{"formula": "silicon", "sg": "Fd-3m, No. 227", "case": "boron replacing silicon at the Shockley partial of 90° character, Burgers vector 1/6⟨112⟩, line along ⟨110⟩, glide plane (111), core structure: glide set, with the single-period reconstruction, one defect per 15.4 Å of line", "xc": "DFT (r2SCAN)", "remark": "this method missed its lab check", "binding energy to the dislocation (positive = attractive) at a Fermi level 0.08 eV above the VBM [eV]": 0.43, "binding energy to the dislocation (positive = attractive) at a Fermi level 0.59 eV above the VBM [eV]": 0.43}
{"formula": "tungsten", "sg": "Im-3m, No. 229", "case": "W-site Al impurity at the screw dislocation (b = 1/2⟨111⟩), Burgers vector b = 1/2⟨111⟩, ξ = ⟨111⟩, linear defect density of 1 per 8.2 Å", "xc": "RPBE on PBEsol geometries", "remark": "the same calculation in r2SCAN missed its lab check", "binding energy to the dislocation (positive = attractive) [eV]": 0.49}
{"formula": "GaAs", "sg": "F-43m", "case": "Si on As's site at the Ga core of the 30° Shockley partial, Burgers vector 1/6⟨112⟩, line along ⟨110⟩, glide plane (111), core structure: glide set, with its core atoms paired along the line, one defect per 16.0 Å of line", "xc": "dielectric-dependent r2SCAN hybrid on r2SCAN geometries", "remark": "the same calculation in r2SCAN missed its lab check in Si; only the best place tried, as it's hardly bound or is repelled; includes the potential of a charged line, which depends on the cell", "defect–dislocation interaction energy at E_F = E_g/2 above the VBM, attraction counted as positive, charge +1 at the core and -1 in bulk [eV]": -0.03}
{"formula": "cobalt", "sg": "P6_3/mmc, No. 194", "case": "W_Co at the prismatic ⟨a⟩ edge dislocation, b = 1/3⟨11-20⟩, line direction [0001], slip plane (1-100), one defect per 8.2 Å of dislocation line", "xc": "r2SCAN on RPBE geometries", "remark": "this method missed its lab check in other metals; relaxed with another moment than this method's; this method wrongly puts fcc cobalt below hcp", "binding energy to the dislocation (positive = attractive) [eV]": 0.63}
{"formula": "silicon carbide", "sg": "P6_3mc, No. 186", "case": "H interstitial at the C-core 90° basal Shockley partial dislocation, 4H polytype, Burgers vector 1/3⟨1-100⟩, line along ⟨11-20⟩, glide plane (0001), core structure: glide set, with the single-period reconstruction, one defect per 12.3 Å of line", "xc": "HSE06 on r2SCAN geometries", "remark": "the same calculation in r2SCAN missed its lab check in Si; the clean core has a lower form, which was corrected for", "defect–dislocation interaction energy at E_F = E_g/2 above the VBM, attraction counted as positive, charge 0 at the core and +1 in bulk [eV]": 1.92, "defect–dislocation binding energy for q = -1, positive for attraction [eV]": 1.87}
{"formula": "gallium nitride", "sg": "P6_3mc, No. 186", "case": "substitutional S on the N site at a pure-edge threading dislocation (b = a), Burgers vector 1/3⟨11-20⟩, line along [0001], glide plane (1-100), core structure: 5/7 ring, one defect per 10.4 Å of line", "xc": "HSE06 on r2SCAN geometries", "remark": "the same calculation in r2SCAN missed its lab check in Si", "binding energy to the dislocation (positive = attractive) at a Fermi level 1.6 eV above the VBM [eV]": 1.70, "binding energy to the dislocation (positive = attractive) at a Fermi level 2.8 eV above the VBM [eV]": 1.98}
{"formula": "molybdenum", "sg": "Im-3m, No. 229", "case": "Ar_Mo at the 1/2⟨111⟩ edge dislocation, b = 1/2⟨111⟩, line direction ⟨112⟩, slip plane (110), defect spacing of 7.7 Å along the line", "xc": "DFT-PBEsol", "remark": "the same calculation in r2SCAN missed its lab check in other metals", "binding energy to the dislocation (positive = attractive) [eV]": 2.01}